Compound	Space group	Method	Magnetic moment [μB/atom]
CaNi4O6	Cmcm	r²SCAN+U	0.55
orthorhombic K$_2$Fe$_2$O(AsO$_4$)$_2$	#62	r²SCAN+U	0.00